DFT results

Compound & Symmetry & Case & Method & Result \\
\hline
N$_{2}$NaTa & #166 & +1.5% biaxial strain in the (0001) plane & HSE06@PBE & calculated band gap E$_{g}$ 2.45 eV \\
CdHgS$_{2}$ & #115 & -2% uniaxial strain along [110] & MACE-MPA-0 (machine-learned potential) & lowest ω$_{opt}$(Γ) (< 0 if imaginary) 32.43 cm^-1 \\
anatase-type O$_{2}$Sn & #141 & - & DFT-r2SCAN & hole effective mass (harmonic mean over directions) 3.293 m_0 \\
Br$_{6}$CsLi$_{4}$Rb & #12 & - & PET-OMAD-S (machine-learned potential) & atomic volume 27.5 Å^3/atom \\